Calculated properties

When Hg2Zn4SSe5 (space group Cm) is calculated with HSE06, the mean distance from the Hg site to its 4 nearest neighbours is 2.619 Å. We ran r²SCAN on HgSnGePAs (space group Pm) and found that its mean distance from the Hg site to its 4 nearest neighbours is 2.949 Å. We ran r²SCAN on Hg2SiGe2 (space group Cm) and found that its mean distance from the Hg site to its 4 nearest neighbours is 2.804 Å.